cubic Y2O3 (Ia-3), N on O's site next to a vacancy of O, charge 0, spin 1/2, about C1 symmetry, nucleus: Y with 4 O at 2.20 to 2.34 Å and 1 N at 2.25 Å, 4.25 Å from the atom with the most spin by DD-PBE0 on HSE06 geometries (remark: hardly checked against measurements for such a metal; the orbital term is left out, and may be large; the isotropic part lacks core polarization) → A_iso(⁸⁹Y) -35.7 MHz, anisotropic ⁸⁹Y hyperfine parameter b (A∥ = a + 2b) -3.39 MHz
HfZrO4 (Pc), Al on Zr's site next to Y on Zr's site, polar orthorhombic phase, Hf and Zr in alternate (001) planes, charge -1, spin 1/2, about C1 symmetry, nucleus: Y with 8 O at 2.14 to 3.04 Å, part of the defect, 2.58 Å from the atom with the most spin by DD-PBE0 on HSE06 geometries (remark: this charge is never the stable one; the isotropic part lacks core polarization) → A_iso(⁸⁹Y) 0.33 MHz, anisotropic ⁸⁹Y hyperfine parameter b (A∥ = a + 2b) -0.90 MHz
monoclinic ZrO2 (P21/c), Ta on Zr's site next to Y on Zr's site, charge +1, spin 1/2, about C1 symmetry, nucleus: Y with 7 O at 2.18 to 2.36 Å, part of the defect, 2.36 Å from the atom with the most spin by PBEsol on HSE06 geometries (remark: the isotropic part lacks core polarization) → A_iso(⁸⁹Y) 2.57 MHz, anisotropic ⁸⁹Y hyperfine parameter b (A∥ = a + 2b) 0.05 MHz
alpha-Al₂O₃ (R-3c, rhombohedral), Y at the Al position neighboring Cl at the O position, charge +2, spin 1/2, about C1 symmetry, nucleus: Y with 9 O at 2.07 to 3.01 Å and 1 Cl at 2.55 Å, part of the defect, 4.1 Å from the atom with the most spin by r2SCAN on HSE06 geometries (remark: the isotropic part lacks core polarization) → A_iso(⁸⁹Y) -9.09 MHz, anisotropic ⁸⁹Y hyperfine parameter b (A∥ = a + 2b) -3.56 MHz
monoclinic HfO₂ (P2₁/c, monoclinic), Y at the Hf position neighboring Y at the Hf position, charge -1, spin 1/2, about C1 symmetry, nucleus: Y with 7 O at 2.17 to 2.31 Å, part of the defect, 2.26 Å from the atom with the most spin by DD-PBE0 on HSE06 geometries (remark: a lower, rearranged state exists; the isotropic part lacks core polarization) → A_iso(⁸⁹Y) 3.93 MHz, anisotropic ⁸⁹Y hyperfine parameter b (A∥ = a + 2b) -0.29 MHz
AlN, Zn at the Al position neighboring Y at the Al position, charge 0, spin 1/2, about Cs symmetry, nucleus: Y with 5 N at 2.14 to 2.82 Å, part of the defect, 2.17 Å from the atom with the most spin by DD-PBE0 on HSE06 geometries (remark: the isotropic part lacks core polarization) → A_iso(⁸⁹Y) -10.4 MHz, anisotropic ⁸⁹Y hyperfine parameter b (A∥ = a + 2b) -9.03 MHz